Simulation summary

[r²SCAN+U] ZnFeO2 in C2/m, No. 12: D_calc = 6.37 g cm⁻³